Within SCAN, Rb4GaI5 in I4 is found to have an electron effective mass of 0.65 m_e.

Within MVS, the cesium lithium hafnium fluoride CsLiHfF6 in P312 is found to have an electron effective mass of 0.62 m_e.

Ga2SiS in I-42d was studied in mBJ (remark: doubtful), where its electron effective mass equals 0.26 m_e.

Within HSE06+D3(BJ), HBiS2 in C2/m is found to have an electron effective mass of 0.17 m_e.

Within DFT-PBEsol, In3BP3Sb in Amm2 is found to have an electron effective mass of 0.06 m_e.

YScN2 in C2/m was studied in HISS (remark: doubtful), where its electron effective mass equals 0.28 m_e.

the calcium aluminum gallium selenide CaAlGaSe4 in Ama2 was studied in DFT-PBEsol, where its electron effective mass equals 0.42 m_e.

Within DFT-HSE06, TiPb2Se2S2 in Fmm2 is found to have an electron effective mass of 0.29 m_e.

the cesium gallium cadmium bromide CsGaCdBr6 in P312 was studied in DFT-PBEsol, where its electron effective mass equals 0.61 m_e.

In4AlPAs4 in R3m was studied in AK13, where its electron effective mass equals 0.09 m_e.

Sn4HfS6Se4 in P3m1 was studied in SOGGA (remark: doubtful: the gap is so narrow that the bands may be inverted), where its electron effective mass equals 0.41 m_e.

Within DFT-HSE06, the francium scandium sulfide FrScS2 in P6_3/mmc is found to have an electron effective mass of 0.49 m_e.